First-principles data

| Compound | Symmetry | Functional | Result |
|---|---|---|---|
| Fe6Si5 | C2/m | DFT-r2SCAN | 3d orbital population per Fe atom (occupied states) 6.9; occupied Fe 3d band centre relative to EF -2.76 eV; 3p orbital population per Si atom (occupied states) 2.9; occupied Si 3p band centre relative to EF -4.77 eV |
| Nb5Al2Sb | I4/mcm | DFT-r2SCAN | 5p orbital population per Sb atom (occupied states) 3.3; occupied Sb 5p band centre relative to EF -4.26 eV |
| BaAg2(CO3)2 | P-3 | r2SCAN+rVV10 | 4d orbital population per Ag atom (occupied states) 9.9; Ag 4d-band center vs. VBM (occupied states) -1.78 eV; 5p orbital population per Ba atom (occupied states) 5.9; Ba 5p-band center vs. VBM (occupied states) -11.10 eV; 2p orbital population per C atom (occupied states) 1.4; C 2p-band center vs. VBM (occupied states) -6.48 eV |
| TiIr4Zn2Sn | P4/mmm | DFT-r2SCAN | 5s orbital population per Sn atom (occupied states) 1.3; occupied Sn 5s band centre relative to EF -9.44 eV; 5p orbital population per Sn atom (occupied states) 3.0; occupied Sn 5p band centre relative to EF -5.27 eV |
| Y2PdGa7 | P4mm | DFT-r2SCAN | 4p orbital population per Ga atom (occupied states) 2.2; occupied Ga 4p band centre relative to EF -3.99 eV |
| EuBi2 | Cmcm | r2SCAN+rVV10 | 5d orbital population per Eu atom (occupied states) 1.7; 4f orbital population per Eu atom (occupied states) 6.8; occupied Eu 4f band centre relative to EF -0.42 eV; 6s orbital population per Bi atom (occupied states) 1.7; occupied Bi 6s band centre relative to EF -10.87 eV; 6p orbital population per Bi atom (occupied states) 3.2 |
| CrP | Pnma | DFT-r2SCAN | 3d orbital population per Cr atom (occupied states) 5.1; occupied Cr 3d band centre relative to EF -2.81 eV; 3p orbital population per P atom (occupied states) 3.7; occupied P 3p band centre relative to EF -4.21 eV |
| Ba20As11 | P-1 | r2SCAN+rVV10 | 5p orbital population per Ba atom (occupied states) 6.0; occupied Ba 5p band centre relative to EF -14.50 eV; 4s orbital population per As atom (occupied states) 1.8; occupied As 4s band centre relative to EF -10.08 eV; 4p orbital population per As atom (occupied states) 4.9; occupied As 4p band centre relative to EF -2.18 eV |
| LaPd2Cu | R-3m | DFT-r2SCAN | 3d orbital population per Cu atom (occupied states) 9.7; occupied Cu 3d band centre relative to EF -2.46 eV |
| Ca2Au4Zn3Sn | P-4m2 | DFT-r2SCAN | 5p orbital population per Sn atom (occupied states) 3.5; occupied Sn 5p band centre relative to EF -3.16 eV |
| Ca4PtO6 | R-3c | DFT-r2SCAN | 5d orbital population per Pt atom (occupied states) 7.6; Pt 5d-band center vs. VBM (occupied states) -3.89 eV; 2p orbital population per O atom (occupied states) 5.2; O 2p-band center vs. VBM (occupied states) -2.64 eV |
| SrSb2B4O12 | C2/c | DFT-r2SCAN | 5s orbital population per Sb atom (occupied states) 0.7; Sb 5s-band center vs. VBM (occupied states) -8.51 eV; 5p orbital population per Sb atom (occupied states) 1.1; Sb 5p-band center vs. VBM (occupied states) -5.10 eV; 2p orbital population per B atom (occupied states) 1.1; B 2p-band center vs. VBM (occupied states) -4.52 eV |
| C15H11ClN4 | P-1 | r2SCAN+rVV10 | 2p orbital population per C atom (occupied states) 2.7; C 2p-band center vs. VBM (occupied states) -5.35 eV; 1s orbital population per H atom (occupied states) 0.7; H 1s-band center vs. VBM (occupied states) -6.42 eV; 2p orbital population per N atom (occupied states) 3.3; N 2p-band center vs. VBM (occupied states) -4.78 eV |
| CrAlSi | Fdd2 | DFT-r2SCAN | 3d orbital population per Cr atom (occupied states) 5.5; occupied Cr 3d band centre relative to EF -1.75 eV; 3p orbital population per Al atom (occupied states) 2.1; occupied Al 3p band centre relative to EF -4.65 eV; 3p orbital population per Si atom (occupied states) 2.8; occupied Si 3p band centre relative to EF -4.21 eV |
| LaSb2O6 | P-31m | DFT-r2SCAN | 5d orbital population per La atom (occupied states) 1.0; occupied La 5d band centre relative to EF -6.29 eV; 4f orbital population per La atom (occupied states) 0.2; occupied La 4f band centre relative to EF -4.79 eV; 5s orbital population per Sb atom (occupied states) 1.0; occupied Sb 5s band centre relative to EF -10.01 eV |
| LaY7Sc2 | Immm | DFT-r2SCAN | 3d orbital population per Sc atom (occupied states) 1.7; occupied Sc 3d band centre relative to EF -0.68 eV |